We ran r2SCAN+rVV10 on Ti₅Si₄(001) grown on Na(100) and found that its work of separation is 1.25 J/m^2, its closest atomic contact across the interface is 2.86 angstrom and its ΔΦ (Ti₅Si₄ relative to Na) is 1.72 eV.